First-principles data

We ran DFT (PBE) on the monoclinic CoCu(1 0 0) surface [C2/m, monoclinic] (8.2 Å film) and found that its net magnetization is 0.86 μB/atom.